Be3Al2Th3O12 (Ia-3d) by r²SCAN => formation energy -3.44 eV per atom
Al4GeAs2Se (P-42m) by r²SCAN => formation energy -0.52 eV per atom
ZnBe2S3 (Fdd2, no. 43) by r²SCAN => formation energy -1.13 eV per atom
Sr3Bi4CdO12 (P1, no. 1) by HSE => formation energy -1.57 eV per atom
Sr8Ga2O (C2/m, no. 12) by r2SCAN+rVV10 => formation energy -0.65 eV per atom
Na2PtO2 (Immm, no. 71) by r²SCAN => formation energy -1.27 eV per atom
CaY5P2S4 (C2/m, no. 12) by r²SCAN => formation energy -2.20 eV per atom
CdZn2Se3 (Cmc2_1, no. 36) by r2SCAN+rVV10 => formation energy -0.79 eV per atom